Calculated properties

With DFT (r2SCAN), we obtain for VW3Cr2 [P4/mmm] a states at the Fermi level of 0.53 per eV per atom.
With DFT (r2SCAN), we obtain for MgZn2Al [P4/mmm, #123] a permittivity at 633 nm (ε1) of -34 and a permittivity at 633 nm (ε2) of 33.
Calculations on Ag3Ga2AlSe6 [I-4, #82] with DFT (r2SCAN) yield a bulk over shear modulus of 3.36, a longitudinal sound speed of 3.87 km/s, a transverse sound speed of 1.79 km/s, a mean sound speed of 2.01 km/s, a Debye temperature of 206 K and a minimum lattice thermal conductivity of 0.49 W/(m K).
Calculations on C20H14CuN10O14S4 [P-1, #2] with hybrid DFT (HSE06) yield a theoretical band gap of 2.68 eV.
Calculations on BaRh2P2 [C2/c, #15] with DFT (r2SCAN) yield an interband ε2 (0.5 eV) of 35, an interband ε2 (0.75 eV) of 28, an interband ε2 (1 eV) of 26, an interband ε2 (1.25 eV) of 27, an interband ε2 (1.5 eV) of 23 and an interband ε2 (2 eV) of 14.
With r2SCAN shifted to the HSE06 gap, we obtain for MgThN2 [Pnma, #62] a refractive index at long wavelengths of 2.72, an electronic permittivity of 7.42, a refractive index at 589 nm of 2.98, a birefringence at long wavelengths of 0.082, a birefringence at 589 nm of 0.245 and an onset of direct absorption at 1 per μm of 2.09 eV.
Calculations on CaMg2Si2 [I4/mmm, #139] with DFT (r2SCAN) yield a unscreened plasma energy of free electrons of 3.39 eV, a least unscreened plasma energy over polarisations of 3.34 eV, a lowest plasmon of 13.68 eV, a sunlight absorbed by an opaque piece of 54 %, a daylight through a 10 nm film of 21 % and a width of hyperbolic range of 0.00 eV.
Calculations on TaNb2VTe8 [R3m, #160] with r2SCAN+rVV10 yield a bulk modulus of 34 GPa.
Calculations on Ag3Cl4F [Cc, #9] with r2SCAN+rVV10 yield a distance to the next valence band of its spin of 0.00 eV.
Calculations on Zn12InAl6 [R-3m, #166] with DFT (r2SCAN) yield a permittivity at 633 nm (ε1) of -40 and a permittivity at 633 nm (ε2) of 27.
With DFT (r2SCAN), we obtain for Sr2Pt4In3 [Cmce] a volume of 21.6 Å³ per atom.
Calculations on YThOsGa [Amm2, #38] with DFT (r2SCAN) yield a plasma frequency of 3.70 eV, a rms Fermi velocity of 4.00 ×10⁵ m/s, a resistivity times mean free path of 15.8 ×10⁻¹⁶ Ω m², a lowest plasma frequency of 2.79 eV, a highest plasma frequency of 4.31 eV and a resistivity times mean free path along best axis of 11.8 ×10⁻¹⁶ Ω m².